First-principles data

[HISS] Sc₂PBi (space group P6₃/mmc, no. 194): elastic stiffness constant C33 = 151.8 GPa, elastic stiffness constant C44 = 71.09 GPa, VRH Poisson's ratio = 0.242
[HSE] Sc2GeTe (space group P63/mmc): elastic stiffness constant C33 = 128.2 GPa, elastic stiffness constant C44 = 58.77 GPa, VRH Poisson's ratio = 0.239, speed of sound (longitudinal, polycrystalline) = 5.139 km/s, transverse sound velocity vt of the polycrystalline aggregate = 3.011 km/s, Debye temperature (elastic) = 348.0 K
[HSE] WCu₃As₂ (space group P4̄m2, no. 115): elastic stiffness constant C33 = 262.4 GPa, elastic stiffness constant C44 = 24.83 GPa, VRH Poisson's ratio = 0.356, speed of sound (longitudinal, polycrystalline) = 4.437 km/s, transverse sound velocity vt of the polycrystalline aggregate = 2.098 km/s, Debye temperature (elastic) = 286.2 K
[GGA-PBEsol] CdZn3O4 (space group P-4m2): elastic stiffness constant C33 = 160.8 GPa, elastic stiffness constant C44 = 43.76 GPa, VRH Poisson's ratio = 0.393, speed of sound (longitudinal, polycrystalline) = 5.366 km/s, transverse sound velocity vt of the polycrystalline aggregate = 2.251 km/s, Debye temperature (elastic) = 324.7 K
[GGA-PBEsol] InY₃Mg₂ (space group P3̄m1, no. 164): elastic stiffness constant C33 = 120.0 GPa, elastic stiffness constant C44 = 25.71 GPa, VRH Poisson's ratio = 0.261, speed of sound (longitudinal, polycrystalline) = 4.456 km/s, transverse sound velocity vt of the polycrystalline aggregate = 2.534 km/s, Debye temperature (elastic) = 283.0 K
[GGA-PBEsol] YPdZnGe2 (space group I-4m2): elastic stiffness constant C33 = 190.6 GPa, elastic stiffness constant C44 = 57.77 GPa, VRH Poisson's ratio = 0.305, speed of sound (longitudinal, polycrystalline) = 4.807 km/s, transverse sound velocity vt of the polycrystalline aggregate = 2.546 km/s, Debye temperature (elastic) = 325.9 K
[HSE03] TlZnAs₃O₆ (space group R3, no. 146): elastic stiffness constant C33 = 49.67 GPa, elastic stiffness constant C44 = 7.87 GPa, VRH Poisson's ratio = 0.384, speed of sound (longitudinal, polycrystalline) = 2.309 km/s, transverse sound velocity vt of the polycrystalline aggregate = 1.002 km/s, Debye temperature (elastic) = 127.5 K
[GGA-PBEsol] IrCu3Ag2 (space group P-3m1): elastic stiffness constant C33 = 273.1 GPa, elastic stiffness constant C44 = 48.91 GPa, VRH Poisson's ratio = 0.338, speed of sound (longitudinal, polycrystalline) = 4.625 km/s, transverse sound velocity vt of the polycrystalline aggregate = 2.286 km/s, Debye temperature (elastic) = 319.5 K
[vdW-DF-C09] CdLiRbF₆ (space group P312, no. 149): elastic stiffness constant C33 = 35.10 GPa, elastic stiffness constant C44 = 14.67 GPa, VRH Poisson's ratio = 0.400, speed of sound (longitudinal, polycrystalline) = 3.277 km/s, transverse sound velocity vt of the polycrystalline aggregate = 1.341 km/s, Debye temperature (elastic) = 176.6 K
[GGA-PBEsol] ZnNb₂Hf₂ (space group I4/mmm, no. 139): elastic stiffness constant C33 = 174.3 GPa, elastic stiffness constant C44 = 59.31 GPa, direction-averaged Drude plasma frequency = 5.227 eV, free-carrier plasma energy in the ab plane = 5.940 eV, ħω_p,c = 3.375 eV, ρ0λ averaged over transport directions = 7.870 10⁻¹⁶ Ω m²
[GGA-PBEsol] AlPt₂TiCa (space group I4̄m2, no. 119): elastic stiffness constant C33 = 198.9 GPa, elastic stiffness constant C44 = 34.82 GPa, VRH Poisson's ratio = 0.377, speed of sound (longitudinal, polycrystalline) = 4.266 km/s, transverse sound velocity vt of the polycrystalline aggregate = 1.896 km/s, Debye temperature (elastic) = 239.1 K
[GGA-PBEsol] PtNb₂Zr (space group P4₂/mmc, no. 131): elastic stiffness constant C33 = 352.0 GPa, elastic stiffness constant C44 = 67.33 GPa, VRH Poisson's ratio = 0.302, speed of sound (longitudinal, polycrystalline) = 5.346 km/s, transverse sound velocity vt of the polycrystalline aggregate = 2.848 km/s, Debye temperature (elastic) = 363.5 K
[HSE] Pb₄CGe₃ (space group P4̄m2, no. 115): elastic stiffness constant C33 = 73.95 GPa, elastic stiffness constant C44 = 33.25 GPa, VRH Poisson's ratio = 0.280, speed of sound (longitudinal, polycrystalline) = 3.289 km/s, transverse sound velocity vt of the polycrystalline aggregate = 1.819 km/s, Debye temperature (elastic) = 198.4 K
[GGA-PBEsol] SnLiCsF₆ (space group P312, no. 149): elastic stiffness constant C33 = 39.20 GPa, elastic stiffness constant C44 = 11.21 GPa, VRH Poisson's ratio = 0.309, speed of sound (longitudinal, polycrystalline) = 3.186 km/s, transverse sound velocity vt of the polycrystalline aggregate = 1.675 km/s, Debye temperature (elastic) = 211.6 K
[GGA-PBEsol] Sn₄Ni₂Pd (space group R3̄m, no. 166): elastic stiffness constant C33 = 193.0 GPa, elastic stiffness constant C44 = 62.53 GPa, VRH Poisson's ratio = 0.310, speed of sound (longitudinal, polycrystalline) = 4.501 km/s, transverse sound velocity vt of the polycrystalline aggregate = 2.361 km/s, Debye temperature (elastic) = 295.7 K
[LDA] CuYOSe (space group P4/nmm, no. 129): elastic stiffness constant C33 = 121.5 GPa, elastic stiffness constant C44 = 32.78 GPa, VRH Poisson's ratio = 0.310, speed of sound (longitudinal, polycrystalline) = 4.879 km/s, transverse sound velocity vt of the polycrystalline aggregate = 2.560 km/s, Debye temperature (elastic) = 342.6 K